Calculated properties

* Ge2N2O (Cc): r²SCAN+D3(BJ)-ATM average electronic part of the relative permittivity 3.991, static refractive index n(0) averaged over directions 1.998; vs lab value: Ge2N2O (phase not stated): refractive index = 1.8 (film, GeO2 layer nitrided by long ammonia anneal)
* InRb3I4 (Cmmm, orthorhombic): PBEsol Debye temperature derived from elastic moduli 109.5 K
* AgK2PO4 (I-42m, tetragonal): PBEsol lowest q = 0 optical phonon frequency ν_opt (minus sign if imaginary) 52.52 cm^-1, average electronic part of the relative permittivity 2.971, static refractive index n(0) averaged over directions 1.724, optical birefringence (extraordinary minus ordinary) -0.106
* Mo3Ta2W (Cmm2, orthorhombic): SOGGA volume per atom 16.0 Å3/atom